We ran r²SCAN on La5Ge6 (space group Cmmm) and found that its elastic constant C44 is 38.6 GPa, its elastic constant C55 is 65.2 GPa and its elastic constant C66 is 20.2 GPa. When CrH2C4PO4 (space group Cmce) is calculated with r²SCAN+rVV10, the me*[100] is 11 m₀ and the electron m* (∥ b) is 14 m₀. When C9H16N2O6 (space group Cc) is calculated with r²SCAN + spin-orbit coupling, the r2SCAN+SOC band gap is 5.23 eV. We ran HSE06 on FeBeSi (space group I4mm) and found that its computed minimum direct band gap is 2.10 eV and its computed band gap with SOC is 1.52 eV. We ran r²SCAN on PaPuV2O8 (space group P1) and found that its formation energy per atom is -3.21 eV/atom. We ran r²SCAN on SrCaLa2Rh (space group P4/mmm) and found that its average Bader charge of Sr is 0.68 e, its average Bader charge of Ca is 1.18 e, its average Bader charge of La is 0.34 e and its average Bader charge of Rh is -2.55 e. We ran r²SCAN on VNiRhGa (space group I-4m2) and found that its average interband contribution to Im(ε) in the 800–2500 nm range is 37. We ran r²SCAN+U on K-jarosite (KFe3(SO4)2(OH)6) and found that its effective density of states in the valence band at 300 K is 5.7e+19 cm⁻³, its energy separation to the next valence band of the same spin is 0.62 eV and its energy offset to the valence-band maximum of the other spin channel is 0.47 eV. When BiCuO3 (space group Pnma) is calculated with r²SCAN, the number of electrons in occupied 2p states per O atom is 5.0 and the centre of gravity of the occupied O 2p states with respect to the top of the valence band is -2.90 eV. When YFeAl (space group Imma) is calculated with r²SCAN, the nearest-neighbour Fe–Fe distance is 2.69 angstrom, the first-neighbor distance r(Fe–Al) is 2.70 angstrom and the first-neighbor distance r(Y–Fe) is 3.12 angstrom. When Cu2Au8Zn3 (space group Cmmm) is calculated with r²SCAN, the DOS at EF is 0.25 per eV per atom. When PdF2 (space group P2_1/c) is calculated with r²SCAN+rVV10, the effective mass of holes at 7° to the a-axis is 1.8 m₀, the m* of holes at 7° from the normal to (001) is 3.5 m₀ and the mh* (∥ b) is 6.2 m₀. When Sc2CoAuC (space group P4/mmm) is calculated with r²SCAN, the reflectivity for light of wavelength 450 nm is 47 %, the reflectivity for light of wavelength 550 nm is 43 %, the reflectivity for light of wavelength 633 nm is 41 % and the reflectivity for light of wavelength 650 nm is 41 %. When Pt2AgSn (space group P4/mmm) is calculated with r²SCAN, the formation energy per atom is -0.25 eV/atom. We ran r²SCAN on Mn5Ir (space group Cmmm) and found that its interband ε2 at 0.5 eV is 29, its interband ε2 at 0.75 eV is 26, its interband ε2 at 1 eV is 26, its interband ε2 at 1.25 eV is 28, its interband ε2 at 1.5 eV is 27 and its interband ε2 at 2 eV is 27. When C6H6Br3N (space group P2_1/m) is calculated with r²SCAN+rVV10, the ΔE_hull is 183 meV atom⁻¹, the atomization energy per atom is 4.45 eV/atom and the density is 2.52 g/cm³.